[r²SCAN+rVV10] slab model of the orthorhombic Pca21 Hf0.5Zr0.5O2 (100) surface (free-standing, 12 cation layers), P_s along c, interleaved Hf and Zr atomic layers, nothing adsorbed (remark: not checked against measurements): mean d(M–O_2c) at the P⁺ surface = 2.02 Å, mean QTAIM charge of O with 2 nearest-neighbour cations at the polarisation's positive face = -1.27 e, mean d(M–O_3c) at the P⁺ surface = 2.08 Å, mean QTAIM charge of O with 3 nearest-neighbour cations at the polarisation's positive face = -1.31 e, mean d(M–O_4c) at the P⁺ surface = 2.23 Å, mean QTAIM charge of O with 4 nearest-neighbour cations at the polarisation's positive face = -1.34 e
[r²SCAN+rVV10] slab model of the tetragonal ZrO2 (001) surface (P42/nmc, free-standing, 6 cation layers), +1.5% biaxially strained bare slab, indexed to a 3.6 × 3.6 × 5.2 Å cell (remark: not checked against measurements; it may have no barrier to the lower form; only metastable): ⟨M–O⟩ bond length of 2-coordinated surface O atoms = 2.03 Å, average q_Bader of surface O bound to 2 cations = -1.27 e, ⟨M–O⟩ bond length of 3-coordinated surface O atoms = 2.11 Å, average q_Bader of surface O bound to 3 cations = -1.33 e